Within PBEsol, GeS2 (I-42d, No. 122) (+1.2% biaxial strain in the (110) plane) is found to have a lowest ω_opt(Γ) (< 0 if imaginary) of 85.72 cm^-1.
ZrS3 (P21/m) (+1.5% uniaxial strain along [100]) was studied in r2SCAN+D3(BJ), where its lowest ω_opt(Γ) (< 0 if imaginary) equals 83.43 cm^-1.
C54 TiGe2 (Fddd) (-1% biaxial strain in the (100) plane) was studied in PBEsol, where its lowest ω_opt(Γ) (< 0 if imaginary) equals 93.26 cm^-1.
stannite CdCu2GeS4 was studied in r2SCAN, where its lowest ω_opt(Γ) (< 0 if imaginary) equals 60.71 cm^-1.
MgGeN2 (R-3m, No. 166) was studied in PET-OMAD-S (machine-learned potential), where its lowest ω_opt(Γ) (< 0 if imaginary) equals 212.7 cm^-1, its directionally averaged lattice thermal conductivity κL at 300 K equals 20.06 W/(m·K), its κ_lat ⊥ c at 300 K equals 22.19 W/(m·K), its lattice thermal conductivity κL along c at 300 K equals 15.79 W/(m·K) and its direction-averaged lattice contribution to the thermal conductivity at 300 K with every element isotopically pure equals 21.23 W/(m·K).
CuNiCo (P3m1, No. 156) was studied in MACE-MPA-0 (machine-learned potential), where its lowest ω_opt(Γ) (< 0 if imaginary) equals 105.2 cm^-1.
Within HSE12s, half-Heusler MgPtSb (F-43m) is found to have a lowest ω_opt(Γ) (< 0 if imaginary) of 138.8 cm^-1.
Within r2SCAN, CuLuNO (P4/mmm, No. 123) is found to have a lowest ω_opt(Γ) (< 0 if imaginary) of 43.87 cm^-1.
Ga3InPAs3 (R3m, No. 160) (+3% uniaxial strain along [1-100]) was studied in CHGNet 0.3.0 (machine-learned potential), where its lowest ω_opt(Γ) (< 0 if imaginary) equals 16.20 cm^-1.
Pd2PtSc (P4/mmm, No. 123) was studied in PBEsol, where its lowest ω_opt(Γ) (< 0 if imaginary) equals 130.3 cm^-1, its ab-plane electron-phonon resistivity at 300 K equals 14.83 μΩ cm, its ρph(300 K) along c equals 10.94 μΩ cm, its electron-phonon coupling constant λ equals 0.271 and its electron mean free path (EMFP) at 300 K equals 11.63 nm.
CuAgBa2S4 (P4/mmm, No. 123) was studied in HSE06, where its lowest ω_opt(Γ) (< 0 if imaginary) equals 58.77 cm^-1.
Al3BN2P2 (P-4m2) was studied in PBEsol, where its lowest ω_opt(Γ) (< 0 if imaginary) equals 156.7 cm^-1.
IrNbSi (F-43m, No. 216) was studied in PET-MAD-S 1.6 (machine-learned potential), where its lowest ω_opt(Γ) (< 0 if imaginary) equals 223.2 cm^-1.
Within PBEsol, NiAu (P4/nmm) (at 4 GPa) is found to have a lowest ω_opt(Γ) (< 0 if imaginary) of 83.62 cm^-1.
Within PBEsol, AlGa4N4As (I-4m2, No. 119) (at 20 GPa) is found to have a lowest ω_opt(Γ) (< 0 if imaginary) of 50.14 cm^-1.
AlSrO3 (Pm-3m, No. 221) (+3% shear strain between [110] and [001]) was studied in r2SCAN, where its lowest ω_opt(Γ) (< 0 if imaginary) equals 192.6 cm^-1.